First-principles data

At the rVV10 level, a sheet of V₂MgO₂F₈ (C2/m) (1L) (remark: doubtful) shows an electron band mass of 7.18 m0.
According to DFT-PBEsol, CrCs₄Se₂S₂ (C2) (remark: doubtful) has an electron band mass of 2.09 m0.
According to SG4, BiNO₄ (Aem2) has an electron band mass of 0.81 m0.
At the HLE17 level, Sn₃ZrS₇Se (Pm) shows an electron band mass of 0.64 m0.
At the rVV10 level, AtBr₂Cl (Cmc2₁) shows an electron band mass of 0.48 m0.
At the DFT (LDA) level, a sheet of Hf3Zr2S5Se5 (Cm) (1 layer) (remark: doubtful) shows an electron band mass of 0.38 m0.
According to HISS, Au₂SnF₈ (P-1) (remark: doubtful) has an electron band mass of 3.97 m0.
At the DFT-PBEsol level, LiNaS₂ (I-4m2) shows an electron band mass of 0.57 m0.